compound	space group	case	functional	remark	result
gaseous Hf(cyclo[NSiH2NHSiH2])(CH3O)(MeCp)2	-	-	ωB97X-D3(BJ)	-	molecular dipole moment 1.55 D
single Al atom on defective monolayer h-BN (free-standing, 4-atom vacancy: one B and its three first neighbours)	-	-	RPBE on r2SCAN+rVV10 geometries	not checked against measurements	cross-layer diffusion barrier starting at the landing site 2.05 eV
[Ga(C<sub>10</sub>H<sub>12</sub>N<sub>2</sub>O<sub>8</sub>)]⁻(aq)	-	distorted octahedral, singlet, ligand bound by 2 amine N and 4 carboxyl O; ligand, in any protonation state: ethylenediaminetetraacetate	B3LYP-D4/C-PCM with no outer waters	-	max. harmonic vib. freq. 3145 cm⁻¹
clean α-Al<sub>2</sub>O<sub>3</sub>(0001)	-	C atom (bonded to H and 3 F) of intact adsorbed CHF3, coverage = 0.73/nm2	HSE06 ΔSCF on r2SCAN+rVV10 geometries	not checked against measurements; less sure, as electrons probably drifted into a level that the hole pulls down	C 1s XPS chemical shift with respect to C bound to H and 3 F in gas-phase CHF<sub>3</sub> -0.76 eV
gas-phase ion-pair process e⁻ + CoO(OH) → CoO⁺ + OH⁻ + e⁻	-	-	PBE0-D3(BJ)//ωB97X-D3(BJ)	not checked against measurements	reaction threshold energy from thermochemistry at 0 K 10.93 eV
amorphous In-Ga-Zn oxide (In:Ga:Zn = 3:2:1)	-	random atom, defect-free	HSE06 ΔSCF on r2SCAN geometries	not checked against measurements; a learned potential made the glass	shift in In 3d core-electron binding energy (ΔCEBE) from the In average of the film without defects, maximum of 4 sites 0.30 eV; In 3d XPS BE shift variability between sites (1 SD, n = 4) 0.19 eV; O 1s BE shift vs. the defect-free film's O mean (average of 16 sites) -0.23 eV; O 1s core-level shift (CLS) from the mean O 1s BE of the defect-free film, minimum across 16 sites -0.80 eV; shift in O 1s core-electron binding energy (ΔCEBE) from the O average of the film without defects, maximum of 16 sites 0.23 eV; O 1s XPS BE shift variability between sites (1 SD, n = 16) 0.34 eV
amorphous multicomponent oxide with In, Ga and Zn cations in a mole ratio of 1:2:1	-	O atom (bonded to 3 Ga and 1 Zn at 1.84 to 2.31 Å), quenched sample no. 1, free of defects	r2SCAN	such values missed their lab check; a learned potential made the glass	¹⁷O NMR quadrupolar coupling parameter C_Q -3.34 MHz; quadrupolar asymmetry 0.81
anatase polymorph of TiO<sub>2</sub> with 2 Sc and 1 Mo incorporated substitutionally at Ti sites for every 16 formula units	-	lowest-energy arrangement identified, zero stress, space group P-4m2, ideal anatase cell setting with a ≤ b	LDA	not checked against measurements	unit cell parameter a 3.764 Å; b lattice parameter 3.764 Å; lattice parameter c 9.599 Å; formula-unit volume 33.99 Å^3
reaction 27 Mo(s) + Mo(PhMe)2(g) → 14 Mo2C(s) + 8 H2(g)	-	-	optB88-vdW//rev-vdW-DF2	this method missed its lab check, putting depositions too far uphill	ΔE<sub>el</sub> for the reaction -7.85 eV; Gibbs free energy change at 200 °C for gaseous reactants and products each at 1 bar -13.78 eV; Gibbs free energy change at 300 °C for gaseous reactants and products each at 1 bar -14.58 eV; Gibbs free energy change at 400 °C for gaseous reactants and products each at 1 bar -15.42 eV
low-density non-crystalline InGaZnO<sub>4</sub> (mass density 4.75 g/cm³)	-	Ga atom (with a share of the trapped electrons; neighbours O at 1.94, 1.97 and 1.98 Å; nearest metal Zn at 2.55 Å; 1.5 Å from the defect) at an O vacancy (charge 0; the missing O was bonded to 1 Ga and 2 Zn; nearest metals Ga at 1.5 Å, Zn at 1.7 Å, Zn at 2.8 Å, In at 3.1 Å and Ga at 3.6 Å)	LAK on r2SCAN geometries	such values missed their lab check; a learned potential made the glass	⁷¹Ga quadrupolar coupling constant C_Q -26.2 MHz; quadrupolar asymmetry 0.58
CH<sub>2</sub>-bridged OSG (SiCOH) with CH<sub>2</sub> at 25% of the bridging sites (modeled as Si<sub>32</sub>C<sub>16</sub>O<sub>48</sub>H<sub>32</sub>)	-	reaction Si-C + H2O → Si-OH + H-C of one molecule with one Si-C bond, single site chosen for a low-energy transition state: bond length 1.86 Å, Si under attack with 3 O and 1 C neighbors, departing C with 2 H and 2 Si neighbors and angles to the bond of 110°, 110° and 112°	r2SCAN+rVV10	this method missed its lab check on reaction energies; the glass is a bond-switching model	free energy change of the reaction at 25 °C with every gaseous species at 1 bar -0.39 eV; free energy change of the reaction at 400 °C with every gaseous species at 1 bar 0.19 eV; free energy change of the reaction at 900 °C with every gaseous species at 1 bar 0.92 eV
P42/nmc-phase Hf<sub>0.5</sub>Zr<sub>0.5</sub>O<sub>2</sub> with 3.12% Y and 3.12% Ga cation substitution, compensated by vacancies on 1.56% of the O sites	-	no applied stress, one SQS realization with cell contents Hf<sub>15</sub>Zr<sub>15</sub>YGaO<sub>63</sub>	r2SCAN+rVV10	-	cell volume per cation 33.40 Å^3
short-circuited capacitor of tetragonal P4mm PbTiO<sub>3</sub>(001) with Rh-terminated RhAl(001) electrodes	-	16 cation planes thick, ending in TiO2 below and PbO above, CsCl-type RhAl strained to fit the film, abrupt single-domain model, polarized away from the top interface, at the interface that the polarization points toward	r2SCAN+rVV10	not checked against measurements; the electrode is strained by up to 7.8%	density of atomic contacts across the interface between film-side O and electrode-side Rh 13.3 per nm²; smallest interatomic separation between film-side O and electrode-side Rh 2.15 Å; average O(film)–Rh(electrode) contact distance 2.15 Å; density of atomic contacts across the interface between film-side Ti and electrode-side Rh 26.6 per nm²; smallest interatomic separation between film-side Ti and electrode-side Rh 2.72 Å; average Ti(film)–Rh(electrode) contact distance 2.73 Å
gas-phase ion-pair dissociation e⁻ + TiH<sub>2</sub>F → TiHF⁺ + H⁻ + e⁻	-	-	PBE0-D3(BJ)//ωB97X-D3(BJ)	not checked against measurements	reaction threshold energy from thermochemistry at 0 K 9.62 eV
SiO<sub>2</sub> film on the Si(001) substrate in model 2	-	O atom (bonded to 2 Si at 1.64 Å with an angle of 158°; 3.9 Å from the defect's centre; 2.5 Å into the amorphous SiO2 from the interface) at a regular Si-Si bond with added H and OH (charge 0; 0.6 Å into the Si from the interface) in a stack	PBEsol ΔSCF on HSE06 geometries	atoms' shifts narrowly missed their lab check; one small model of the interface	O 1s CLS vs. the same atom with the defect absent 0.30 eV; contribution of initial-state effects to the oxygen 1s XPS shift compared with the same atom without the defect 0.50 eV; final-state contribution to the O 1s core-level shift relative to the same atom without the defect -0.20 eV
polar o-ZrO<sub>2</sub> with 6.25% of the cations replaced by Ti	-	Zr<sub>30</sub>Ti<sub>2</sub>O<sub>64</sub> SQS supercell, one configuration, matched to the polar phase's (111) plane at -2% biaxial strain, own lowest-energy orientation	LDA	not checked against measurements	energy referenced to the polar Pca21 film -0.4 meV per formula unit
A15 IrV<sub>3</sub>	-	at the r2SCAN equilibrium geometry	HSE06	-	resistivity–mean free path product, constant-λ approximation 15.8 ×10⁻¹⁶ Ω m²
elementary step CHCC* + * → CCC* + H* on θ-CuAl<sub>2</sub>(001) with Al termination	-	-	harmonic transition-state theory on optB88-vdW//rev-vdW-DF2	the same calculation in rev-vdW-DF2 missed its lab check on barriers; the surface itself rearranges	log10 of the forward rate coefficient in s⁻¹ at 200 °C -6.7; log10 of the forward rate coefficient in s⁻¹ at 300 °C -3.2; log10 of the forward rate coefficient in s⁻¹ at 400 °C -0.7; log10 of the backward rate constant in site⁻¹ s⁻¹ at 300 °C and unit coverages 3.2
gaseous Ru(allyl)(CO)2⁻	-	singlet, anion of: (allyl)dicarbonylruthenium	ωB97X-D3(BJ)	-	energy of zero-point vibrations 2.337 eV
gas-phase dissociation SiH2(NMe2)⁺ → SiH(NMe2) + H⁺	-	-	ωB97M-V//ωB97X-D3(BJ)	not checked against measurements	energy of dissociation at 0 K 9.29 eV
Hf<sub>0.5</sub>Zr<sub>0.5</sub>O<sub>2</sub> (polar orthorhombic, No. 29) doped with Y on 3.12% of cation sites and H on 1.56% of anion sites	-	0 GPa, Zr<sub>16</sub>Hf<sub>15</sub>YO<sub>63</sub>H quasirandom supercell, single configuration, single domain, 1-axis on the long axis, 3-axis on the polarization vector as defined from cubic fluorite	PBEsol	not checked against measurements	C11 371 GPa; C22 382 GPa; C33 372 GPa; C23 128 GPa; C13 115 GPa; C12 148 GPa
W native oxide, modeled as a-WO<sub>3</sub> with 4.1 OH/nm²	-	tricarbonyl(trimethylenemethane)ruthenium adsorbed, 1.46 nm² supercell	HSE06-D3(BJ)//r2SCAN+rVV10	not checked against measurements; one patch of a glass that a learned potential made	ΔE<sub>ads</sub> for the molecularly adsorbed state (negative = stable) -0.64 eV
amorphous multicomponent oxide with In, Ga and Zn cations in a mole ratio of 4:2:3	-	O atom (bonded to 2 In, 1 Ga and 1 Zn; 2.33 Å from the defect) at an O vacancy (charge +2; the missing O was bonded to 2 In, 1 Ga and 1 Zn; nearest metals Zn at 2.0 Å, In at 2.2 Å, Ga at 2.3 Å, In at 2.6 Å and Zn at 3.1 Å)	r2SCAN	not checked against measurements; a learned potential made the glass; without the cell's charged background, about 0.2 eV higher per unit of positive charge; with the core hole its sign may differ	initial-state ΔBE(O 1s) vs. the O mean in the defect-free film 0.53 eV; defect-induced initial-state shift in the O 1s binding energy of the same atom 0.27 eV
amorphous In-Zn-O with In:Zn = 1:2	-	O atom (bonded to 1 In and 3 Zn at 1.99 to 2.11 Å), quenched sample no. 1, free of defects	LAK on r2SCAN geometries	such values missed their lab check; a learned potential made the glass	¹⁷O NMR quadrupolar coupling parameter C_Q 2.66 MHz
m-hafnium(IV) oxide	-	hafnium-site lanthanum (La<sub>Hf</sub>), overall spin moment 2 μB when the defect charge is +1, 1 μB when it is 0	HISS + one-dimensional multiphonon theory with HSE06 coupling	the same atoms are lower as another defect; the host also self-traps holes; from an extrapolated curve; near or past the s-wave limit, so it only shows fast capture; such values missed their lab check badly, and real capture can be far faster	direct MPE hole capture cross section at room temperature (initial charge 0) 1.2e-14 cm²
gaseous GeMeBr⁻	-	doublet, anion of: bromo(methyl)germanium	ωB97X-D3(BJ)	-	Ge Hirshfeld charge -0.28 e; net Hirshfeld charge on the Me ligand -0.29 e; Br Hirshfeld charge -0.43 e; integrated spin density on the Ge atom (Hirshfeld partitioning) 0.85; Hirshfeld spin population ρ<sub>s</sub>(CH₃) 0.09; integrated spin density on the Br atom (Hirshfeld partitioning) 0.07
RuCl2(CO)2* dissociation to RuCl(CO)2* + Cl* over the Ru/Si-terminated CsCl-type RuSi(110) slab	-	-	harmonic transition-state theory on optB88-vdW//rev-vdW-DF2	the same calculation in rev-vdW-DF2 missed its lab check on barriers; the saddle has no imaginary mode on a rigid slab	log10 of the forward rate coefficient in s⁻¹ at 200 °C 5.7; log10 of the forward rate coefficient in s⁻¹ at 300 °C 7.0; log10 of the forward rate coefficient in s⁻¹ at 400 °C 8.0; log10 of the backward rate constant in site⁻¹ s⁻¹ at 300 °C and unit coverages 7.9
alpha-quartz silicon(IV) oxide	-	nitrogen–boron defect pair (N<sub>O</sub>–B<sub>Si</sub>), charge -1, spin 1/2, about C1 symmetry, nucleus: O with 1 B at 1.47 Å and 1 Si at 1.58 Å, 2.42 Å from the atom with the most spin	r2SCAN on HSE06 geometries	in a test radical the isotropic part was over 25% off the all-electron value	¹⁷O Fermi contact term -24.4 MHz; A<sub>dip</sub>(¹⁷O) (A∥ = A<sub>iso</sub> + 2A_dip) -7.11 MHz
solid Zr2(C8H13O3)2(OiPr)6 (C8H13O3 has SMILES CC([O-])=CC(=O)OC(C)(C)C)	-	molecular solid, P-1, 2 f.u. per primitive cell	r2SCAN-D4//rev-vdW-DF2	the same calculation in rev-vdW-DF2 missed its lab check on differences between like compounds; melting and decomposition are ignored; this method overstates metal-organics' vapor pressures, on average over tenfold; a very soft mode may overstate the entropy and pressure	log10 of the vapor pressure in Pa at 25 °C -4.6; log10 of the vapor pressure in Pa at 125 °C 2.2; log10 of the vapor pressure in Pa at 175 °C 4.4; log10 of the vapor pressure in Pa at 225 °C 6.2; sublimation point at 1 Torr 397 K
4H-SiC	P63mc	In on C's site, 4H polytype, hexagonal (h) C site, charge +2, 3 unpaired electrons	HSE06	its small supercell probably lowers the symmetry; from a small supercell, whose images affect the defect strongly	on-site IFC of In (softest axis) 17.2 eV/Å²; In self-force constant in the principal direction of intermediate stiffness 17.2 eV/Å²; on-site force constant of In along the stiffest direction 17.4 eV/Å²
ZnO	P63mc	wurtzite structure, in shear on (0001) along [1-100], other stresses relaxed	r2SCAN	-	bond distance r_Zn–O (bond with the largest elongation, shear strain 17.5%) 1.993 Å; bond distance r_Zn–O (bond with the largest elongation, shear strain 21%) 2.001 Å; bond distance r_Zn–O (bond with the largest elongation, shear strain 24.5%) 2.011 Å; bond distance r_Zn–O (bond with the largest elongation, shear strain 28%) 2.024 Å; bond distance r_Zn–O (bond with the largest elongation, shear strain 31.5%) 2.044 Å; bond distance r_Zn–O (bond with the largest elongation, shear strain 35%) 2.079 Å
amorphous ZrO2 between TiN(001) electrodes with 5.2 more O per nm²	-	Zr atom (bonded to 5 O at 1.94 to 2.32 Å; 3.4 Å into the amorphous ZrO2 from the electrode's outer plane) in a stack	PBEsol ΔSCF on r2SCAN geometries	atoms' shifts narrowly missed their lab check; one small model of the interface; a final state screened by an electron from the metal, up to 1 eV under the poorly screened one; the oxide's binding energies are probably too high	shift in Zr 3d core-electron binding energy (CEBE) on going from ZrF<sub>4</sub> gas (vacuum-level zero) to the solid (Fermi-level zero) -9.15 eV